1. Zr4Ti7MnV4 (space group I4mm): GGA-PBEsol (remark: doubtful: the cell and its end members may not have kept one structure) excess enthalpy over a mechanical mixture of P4/mmm ZrTi2V and P4/mmm ZrMn2V -4.237 meV atom⁻¹